First-principles data

Crystal  Case  Method  Remark  Result
Ru(EtCp)2 adsorbed on bare Mo(110)  associative (non-dissociative) adsorption at 0.89 nm⁻²  r2SCAN+rVV10  partly dissociated, with a bond stretched by over 18%  shortest bond from adsorbate Ru to surface Mo 2.65 Å; shortest bond from adsorbate C to surface Mo 2.24 Å; largest change in Ru-C bond length on adsorption 0.695 Å; largest change in C-C bond length on adsorption 0.092 Å; largest change in C-H bond length on adsorption 0.056 Å
gas-phase reaction W(NtBu)2(NMe2)2 → W(NtBu)2H(NMe2) + MeN=CH2  -  ωB97M-V//PBE0-D3(BJ)  not checked against measurements  activation enthalpy at 298 K (one step) 210.1 kJ/mol; Gibbs energy of activation at 298 K and 1 bar (one step) 217 kJ/mol; Gibbs energy of activation at 500 K and 1 bar (one step) 220 kJ/mol; Gibbs energy of activation at 700 K and 1 bar (one step) 223 kJ/mol
the reaction SiH2I2* → SiH2I* + I* on Si-terminated MnP-type RhSi(011) (axes b < a < c)  -  rev-vdW-DF2  it probably has a faster way to split  Si-I distance in the transition state (breaking bond) 2.59 Å; magnitude of the transition state's imaginary frequency (rigid slab) 167 cm-1; net Bader charge on the adsorbate in the transition state 0.07 e; zero-point correction to the forward barrier -0.01 eV
β-Si$_{3}$N$_{4}$(0001) with 6.0 × 10^14 cm⁻² NH$_{2}$ and 6.0 × 10^14 cm⁻² NH  etch step (*N)SiF3 + PF5(g) → *N(PF4) + SiF4(g) (PF5 breaking the last Si-N back bond; once the site has reacted with 2 HF; the site also has a dative bond), 1.50 nm² supercell  transition-state theory on ωB97M-V//r2SCAN+rVV10  r2SCAN+rVV10 missed its lab check on barriers; a higher saddle may lie on the way; other bonds change too; the reference surface relaxed to a lower form  log10 of the rate of crossing the barrier in s⁻¹ (from the gas at 1 Torr, per free site, 25 °C) -24.0; log10 of the rate of crossing the barrier in s⁻¹ (from the gas at 1 Torr, per free site, 250 °C) -13.9; log10 of the rate of crossing the barrier in s⁻¹ (from the gas at 1 Torr, per free site, 600 °C) -8.4; log10 of the rate constant of crossing the barrier in s⁻¹ (from the adsorbed state, 25 °C) -17.2; log10 of the rate constant of crossing the barrier in s⁻¹ (from the adsorbed state, 250 °C) -5.3; log10 of the rate constant of crossing the barrier in s⁻¹ (from the adsorbed state, 600 °C) 1.1